{"compound": "LaCl2I", "space_group": "R-3m", "method": "vdW-DF-cx", "formation enthalpy [eV/atom]": -2.3}
{"compound": "B3P2Sb", "space_group": "P3m1", "system": "+0.75% biaxial strain in the (0001) plane", "method": "PET-OMat-S (machine-learned potential)", "volume [A^3/atom]": 14}
{"compound": "W6AlSi", "space_group": "Pm-3", "method": "GGA-PBEsol", "density of electronic states g(E) within roughly 0.2 eV on either side of the Fermi level [states/eV per atom]": 0.439, "shear modulus (VRH average) [GPa]": 153.0, "Young's modulus (Voigt–Reuss–Hill average) [GPa]": 388.8, "elastic stiffness c11 [GPa]": 558.5, "elastic stiffness c12 [GPa]": 143.7, "elastic stiffness c44 [GPa]": 124.6}
{"compound": "RuNi2Cu", "space_group": "P-6m2, no. 187", "method": "GGA-PBEsol", "elastic stiffness c13 [GPa]": 152.1, "elastic stiffness c33 [GPa]": 377.9, "elastic stiffness c44 [GPa]": 76.86, "Hill-averaged Poisson ratio": 0.324, "aggregate compressional wave velocity V_P [km s⁻¹]": 5.916, "S-wave velocity of the polycrystalline material [km s⁻¹]": 3.019}
{"compound": "Hf3TeSe2H3I3", "space_group": "Cm, no. 8", "method": "r2SCAN+D3(BJ)", "remark": "doubtful", "m_e* [m0]": 0.64}
{"compound": "BaSrLaRuO6", "space_group": "R3, no. 146", "system": "-1.5% uniaxial strain along [11-20]", "method": "SCAN0", "remark": "not the ground state", "magnetization M [μ_B/atom]": 0.3}
{"compound": "La2ZnCd3", "space_group": "P-6m2", "method": "GGA-PBEsol", "aggregate compressional wave velocity V_P [km s⁻¹]": 3.468, "S-wave velocity of the polycrystalline material [km s⁻¹]": 1.941, "Debye characteristic temperature from elastic data [K]": 221.8}
{"compound": "HgSnZn2Te4", "space_group": "I-4, no. 82", "method": "r2SCAN+rVV10+SOC", "formation enthalpy [eV/atom]": -0.2}
{"compound": "La2CdCu", "space_group": "Amm2, no. 38", "method": "LDA", "volume [A^3/atom]": 25}
{"compound": "Pd2InAl", "space_group": "P6_3/mmc, no. 194", "method": "MACE-MPA-0 (machine-learned potential)", "shear modulus (VRH average) [GPa]": 36.70, "Young's modulus (Voigt–Reuss–Hill average) [GPa]": 98.74, "ΔE relative to P4/mmm [meV atom⁻¹]": 66.83, "Hill-averaged Poisson ratio": 0.345, "aggregate compressional wave velocity V_P [km s⁻¹]": 4.278, "S-wave velocity of the polycrystalline material [km s⁻¹]": 2.080}
{"compound": "calcium oxide (CaO)", "system": "at 12 GPa", "lab value": "CaO (lime, Fm-3m) at ambient pressure: refractive index 1.84 (average index)", "method": "HSE06+BSE", "refractive index n at 589 nm with electron-hole interaction": 2.044}
{"compound": "TiHf2Nb3C3", "space_group": "R3, no. 146", "method": "MACE-MPA-0 (machine-learned potential)", "volume [A^3/atom]": 15}
{"compound": "SrYIr4", "space_group": "F-43m, no. 216", "method": "r²SCAN", "volume [A^3/atom]": 18}
{"compound": "ZnRh2Ga", "space_group": "Fm-3m, no. 225", "method": "HSE06", "volume [A^3/atom]": 13}
{"compound": "IrCo2Al3", "space_group": "Cmmm", "method": "GGA-PBEsol", "aggregate compressional wave velocity V_P [km s⁻¹]": 6.438, "S-wave velocity of the polycrystalline material [km s⁻¹]": 3.677, "Debye characteristic temperature from elastic data [K]": 530.6}
{"compound": "GaAlP2", "space_group": "Pmm2, no. 25", "method": "vdW-DF-cx", "remark": "doubtful: it includes the strain energy of another functional's geometry", "formation enthalpy [eV/atom]": -0.5}